Calculated properties

In7GaSb8 (F-43m, cubic); HSE06+D3; computed band gap: 0.47 eV
YSc5N6 (C2/m, monoclinic), (131) face; r²SCAN; surface energy: 1.26 J/m2
La8Pt17Sb14 (I4cm, tetragonal); r²SCAN; density: 11.67 g/cm³; energy above competing phases: 7 meV/atom; cohesive energy: 5.20 eV/atom; states at Fermi level: 0.35 per eV per atom
monoclinic GeAs; the study of doping limits (r2SCAN+rVV10, against HSE06's band edges); n-type doping limit below the conduction-band bottom: 0.04 eV; p-type doping limit above the valence-band top: -0.53 eV
Cu4In (Imma, orthorhombic); r²SCAN; bulk modulus: 131 GPa
YPd7Au4 (P-1); r²SCAN; volume: 16.5 Å³/atom
ZrAsTe (Immm, orthorhombic); r²SCAN; shear modulus: 45 GPa; Young's modulus: 111 GPa
PSe (P2_1/c, monoclinic), temperature: 300, carriers: electrons, doping: 19; AMSET in r2SCAN with spin-orbit coupling; mobility of electrons at 300 K by AMSET: 42 cm²/(V s); Seebeck coefficient with 10¹⁹ electrons per cm³ at 300 K by AMSET: -419 μV/K; peak power factor with electrons at 300 K by AMSET: 12.2 μW/(cm K²)
RbRe3As2 (C2/m); r²SCAN; surface energy of the lowest termination of the easiest face: 0.23 J/m²; work function of the lowest termination of the easiest face: 1.13 eV
Li3InBi2 (P-3m1); r2SCAN+rVV10; magnetic moment: 0.00 μB/atom
InSbO2 (P6_3/mmc, hexagonal); r²SCAN; bulk modulus: 127 GPa
RuIn15Sb8P8 (C2); r2SCAN+rVV10; volume: 29.1 Å³/atom